{"compound": "the gas-phase reaction BiI → Bi + I", "method": "PBE0-D3(BJ)", "remark": "spin-orbit coupling is treated only roughly", "r(Bi-I), leaving ligand, reactant geometry [angstrom]": 2.767, "overall Wiberg-Mayer bond order between the leaving ligand and the rest of the complex": 1.15, "relaxed stretching force constant of the bond being broken [N/m]": 149, "Bader charge of the leaving ligand in the reactant [e]": -0.36, "vertical electronic dissociation energy (unrelaxed fragments) [kJ/mol]": 234}